Computed values

Sr4PdIr2O9 (P1) by HSE06 => theoretical minimum direct band gap 1.63 eV, theoretical electronic band gap Eg with SOC included 1.66 eV, theoretical minimum vertical band gap in the presence of SOC 1.66 eV
K2CeMgS4 (P2/m, no. 10) by HSE06 => theoretical minimum direct band gap 2.52 eV, theoretical electronic band gap Eg with SOC included 2.20 eV, theoretical minimum vertical band gap in the presence of SOC 2.40 eV
K2NaV3F12 (R-3, no. 148) by HSE06 => theoretical minimum direct band gap 3.23 eV
NaCuZrSe2S (C2/m, no. 12) by HSE06 => theoretical minimum direct band gap 0.96 eV, theoretical electronic band gap Eg with SOC included 0.94 eV
CaSiN2 (P21/c) by r2SCAN => theoretical minimum direct band gap 4.44 eV; vs expt.: CaSiN2 (orthorhombic, Pbca): optical gap 4.16 eV (powder, diffuse reflection spectrum)
MgNiTiO(PO4)2 (Pnma, no. 62) by HSE06 => theoretical minimum direct band gap 4.59 eV
CsGaAsH (P3m1) by r2SCAN+rVV10 => theoretical minimum direct band gap 1.35 eV
Mg5Se4S (Immm, no. 71) by GW (G₀W₀@r2SCAN) => theoretical minimum direct band gap 3.64 eV, QP renormalization factor Z_VBM 0.80, Z factor at the conduction band edge 0.82, theoretical electronic band gap Eg with SOC included 3.54 eV, theoretical minimum vertical band gap in the presence of SOC 3.60 eV
Ag2HgGeSeS3 (Cm, no. 8) by HSE06 => theoretical minimum direct band gap 1.04 eV, theoretical electronic band gap Eg with SOC included 1.03 eV, theoretical minimum vertical band gap in the presence of SOC 1.03 eV
KNa2P3O9 (P-1) by HSE06 => theoretical minimum direct band gap 7.18 eV, theoretical electronic band gap Eg with SOC included 7.16 eV
Nb3WSe8 (Cm, no. 8) by HSE06 => theoretical minimum direct band gap 0.48 eV
Tl2ThSnTe4 (P2/m, no. 10) by HSE06 => theoretical minimum direct band gap 1.12 eV, theoretical electronic band gap Eg with SOC included 0.96 eV, theoretical minimum vertical band gap in the presence of SOC 1.09 eV
Cs2HgSnCl6 (Fm-3m, no. 225) by HSE06 => theoretical minimum direct band gap 2.10 eV, theoretical electronic band gap Eg with SOC included 1.16 eV, theoretical minimum vertical band gap in the presence of SOC 2.09 eV
C15H18ClNO4S (P2_1, no. 4) by r2SCAN+rVV10 => theoretical minimum direct band gap 4.03 eV
AgGa(SO4)2 (C2/m) by GW (G₀W₀@r2SCAN) => theoretical minimum direct band gap 6.53 eV, QP renormalization factor Z_VBM 0.81, Z factor at the conduction band edge 0.86, theoretical electronic band gap Eg with SOC included 6.22 eV, theoretical minimum vertical band gap in the presence of SOC 6.43 eV
Nb2CoIrSn2 (Pm, no. 6) by HSE06 => theoretical minimum direct band gap 1.43 eV, theoretical electronic band gap Eg with SOC included 1.30 eV, theoretical minimum vertical band gap in the presence of SOC 1.34 eV
Hg3BeTe4 (I-42m, no. 121) by HSE06 => theoretical minimum direct band gap 0.86 eV, theoretical electronic band gap Eg with SOC included 0.56 eV, theoretical minimum vertical band gap in the presence of SOC 0.56 eV
C13H11AgClN3 (P-1, no. 2) by HSE06 => theoretical minimum direct band gap 3.22 eV, theoretical electronic band gap Eg with SOC included 3.16 eV
Ba4HfRu3O12 (R-3m) by HSE06 => theoretical minimum direct band gap 1.40 eV
CsRbAu2 (Amm2) by HSE06 => theoretical minimum direct band gap 0.32 eV, theoretical electronic band gap Eg with SOC included 0.23 eV, theoretical minimum vertical band gap in the presence of SOC 0.32 eV
K2TeF7 (C2/c, no. 15) by HSE06 => theoretical minimum direct band gap 1.70 eV, theoretical electronic band gap Eg with SOC included 1.60 eV
LiAgTe (F-43m, no. 216) by HSE06 => theoretical minimum direct band gap 1.11 eV, theoretical electronic band gap Eg with SOC included 0.86 eV, theoretical minimum vertical band gap in the presence of SOC 0.86 eV
RbCuMnTe2 (I-4m2, no. 119) by HSE06 => theoretical minimum direct band gap 2.60 eV, theoretical electronic band gap Eg with SOC included 2.43 eV
Rb2Na4Be2O5 (P4_2/mnm, no. 136) by HSE06 => theoretical minimum direct band gap 4.14 eV, theoretical electronic band gap Eg with SOC included 4.14 eV
SrV2O6 (C2/m) by HSE06 => theoretical minimum direct band gap 4.16 eV, theoretical electronic band gap Eg with SOC included 4.00 eV
Y(SH)2I (P21/m) by HSE06 => theoretical minimum direct band gap 3.12 eV, theoretical electronic band gap Eg with SOC included 2.90 eV, theoretical minimum vertical band gap in the presence of SOC 2.90 eV
Pr2MgIrO6 (P21/c) by HSE06 (remark: 4f levels left out) => theoretical minimum direct band gap 1.42 eV
BaCm(PO4)2 (C2/c, no. 15) by HSE06 => theoretical minimum direct band gap 0.41 eV
K3CrRh2Se6 (C2/m, no. 12) by HSE06 => theoretical minimum direct band gap 2.07 eV
calcium vanadate fluorapatite (Ca5V3O12F) by HSE06 => theoretical minimum direct band gap 5.58 eV, theoretical electronic band gap Eg with SOC included 5.55 eV
LiGd(CO3)2 (C2/c, no. 15) by r2SCAN => theoretical minimum direct band gap 4.24 eV
Rb2K2OAt2 (I4/mmm) by r2SCAN+rVV10 => theoretical minimum direct band gap 1.26 eV, theoretical electronic band gap Eg with SOC included 1.26 eV, theoretical minimum vertical band gap in the presence of SOC 1.26 eV